Calculated properties

## kesterite Cu<sub>2</sub>GeS<sub>4</sub>Zn, nickel substitutional on copper (site 2 of 2), 25% Ni-doped
r2SCAN+rVV10 results
computed widest gap near the Fermi level: 0.469 eV
computed gap between filled and empty levels: 0.469 eV
observed: undoped Cu2GeS4Zn (kesterite, I-4): band gap = 1.85 eV (direct)

## Mg<sub>3</sub>Zn<sub>4</sub>O<sub>7</sub> (magnesium zinc oxide) (C2/m), neutral zinc on the magnesium site (site 1 of 2), supercell size: 28 atoms
HSE results
computed widest gap near the Fermi level: 3.727 eV
computed gap between filled and empty levels: 3.727 eV

## Fr<sub>2</sub>LiAlF<sub>6</sub> (francium lithium aluminum fluoride) (P-3m1), cesium substitutional on francium, substituted fraction x = 1/6
HSE results
remark: doubtful: the cell isn't fully relaxed
computed widest gap near the Fermi level: 8.568 eV
computed gap between filled and empty levels: 8.568 eV

## Rb4PbBr6 (R-3c), In substituting for Pb, 1 in 4
GGA-PBEsol results
computed widest gap near the Fermi level: 2.004 eV
computed gap between filled and empty levels: 0.246 eV

## MgCd2S2Se (Cm), neutral S vacancy (site 1 of 4), 36-atom cell
HSE results
computed widest gap near the Fermi level: 2.428 eV
computed gap between filled and empty levels: 2.428 eV

## Ti<sub>2</sub>PtNiGe<sub>2</sub> (titanium platinum nickel germanide) (P-4m2), neutral nickel vacancy, supercell size: 24 atoms
HSE results
computed widest gap near the Fermi level: 0.242 eV
computed gap between filled and empty levels: 0.242 eV

## Cd10SSe5Te4 (P1)
HSE results
computed widest gap near the Fermi level: 0.958 eV
computed gap between filled and empty levels: 0.958 eV

## RbHS (R3m), neutral Rb interstitial, 36-atom cell
HSE results
computed widest gap near the Fermi level: 3.410 eV
computed gap between filled and empty levels: 0.363 eV
largest spin moment on one atom: 0.076 μB

## Al<sub>2</sub>Te<sub>5</sub> (aluminum telluride) (C2/m), germanium substitutional on aluminum, substituted fraction x = 1/10
rVV10 results
computed widest gap near the Fermi level: 0.579 eV
computed gap between filled and empty levels: 0.000 eV

## palmierite-type Ba3Nb2O8 (R-3m), Ca substituting for Ba (6-fold site), 1 in 12
r2SCAN+D3(BJ) results
computed widest gap near the Fermi level: 5.036 eV
computed gap between filled and empty levels: 5.036 eV

## Al<sub>2</sub>In<sub>6</sub>P<sub>7</sub>Sb (R3m), neutral antimony on the indium site (site 4 of 6), supercell size: 48 atoms
HSE results
computed widest gap near the Fermi level: 0.607 eV
computed gap between filled and empty levels: 0.607 eV

## γ-O<sub>7</sub>Si<sub>2</sub>Y<sub>2</sub> (P2<sub>1</sub>/c), indium substitutional on silicon, substituted fraction x = 1/8
r2SCAN+D3(BJ) results
computed widest gap near the Fermi level: 4.896 eV
computed gap between filled and empty levels: 0.000 eV